Within MACE-MPA-0 (machine-learned potential), Ta3NbRh12 (space group Im-3m, no. 229) is found to have an energy of formation of -0.59 eV per atom.
TiMo2Al2 (space group P4/mbm, no. 127) was studied in DFT-HSE06 (remark: doubtful: it includes the strain energy of another functional's geometry), where its energy of formation equals -0.30 eV per atom.
Within SevenNet-0+D3(BJ) (machine-learned potential), HgZn2S3 (space group Pmm2, no. 25) is found to have an energy of formation of -0.63 eV per atom.
Mg3SnSe4 (space group I-42m) was studied in MS0 (remark: doubtful: it includes the strain energy of another functional's geometry), where its energy of formation equals -1.02 eV per atom.
Mn3CuIn4 (space group I4/mmm) was studied in BEEF-vdW (remark: not the ground state), where its energy of formation equals 0.18 eV per atom.
Within vdW-DF2, Hg2Zn3SeS2Te2 (space group Cm, no. 8) is found to have an energy of formation of -0.41 eV per atom.
Within DFT-PBEsol, IrIn2BiO8 (space group Cmmm, no. 65) (remark: not the ground state) is found to have an energy of formation of -1.17 eV per atom.
Mg3Y3AuCu2 (space group P-62m, no. 189) was studied in rev-vdW-DF2 (remark: doubtful: it includes the strain energy of another functional's geometry), where its energy of formation equals -0.39 eV per atom.
Within DFT-HSE06, PtIn4 (space group P4/nbm, no. 125) (remark: doubtful: it includes the strain energy of another functional's geometry) is found to have an energy of formation of -0.32 eV per atom.
Ti4GaC2As (space group P-6m2, no. 187) was studied in DFT-PBEsol, where its energy of formation equals -0.90 eV per atom.
A 2D form of Zr2Se3Te (space group Cc, no. 9) (number of layers: 1) was studied in r²SCAN+D3(BJ), where its energy of formation equals -1.35 eV per atom.
Ba3SrCa2O6 (space group P-62m, no. 189) was studied in optB88-vdW (remark: doubtful: it includes the strain energy of another functional's geometry), where its energy of formation equals -3.02 eV per atom.
Within r²SCAN+D3(BJ), ZrTe2S (space group P2_1/m, no. 11) is found to have an energy of formation of -1.02 eV per atom.
Na2MoF6 (space group P-31m, no. 162) was studied in DFT-PBEsol, where its energy of formation equals -2.61 eV per atom.
Ti4CoBi2 (space group I4/mcm) was studied in DFT-PBEsol, where its energy of formation equals -0.38 eV per atom.
Within DFT-PBEsol, η-Ta2N3 is found to have an energy of formation of -1.22 eV per atom.
Within DFT-HSE06, Pd5CuIn4 (space group P4/mmm, no. 123) (remark: doubtful: it includes the strain energy of another functional's geometry) is found to have an energy of formation of -0.64 eV per atom.
Within DFT-HSE06, PbSrHfS4 (space group Cmmm, no. 65) is found to have an energy of formation of -1.45 eV per atom.
Within BLYP, Ba3SrZr2S4Te4 (space group Amm2, no. 38) (remark: doubtful: it includes the strain energy of another functional's geometry) is found to have an energy of formation of -1.90 eV per atom.
Within DFT-r2SCAN, Ru4NiAl5 (space group C2/m, no. 12) is found to have an energy of formation of -0.76 eV per atom.
Ta4V4Fe3Co (space group P4/nbm, no. 125) was studied in DFT-PBEsol, where its energy of formation equals -0.08 eV per atom.
Sc6CuAuAl4 (space group I4/mmm, no. 139) was studied in WC (remark: doubtful: it includes the strain energy of another functional's geometry), where its energy of formation equals -0.49 eV per atom.
Ba3In2As4 (space group C2/m, no. 12) was studied in MS1 (remark: doubtful: it includes the strain energy of another functional's geometry), where its energy of formation equals -0.91 eV per atom.
Within optB88-vdW, PtCu6 (space group R-3m, no. 166) (remark: doubtful: it includes the strain energy of another functional's geometry) is found to have an energy of formation of -0.01 eV per atom.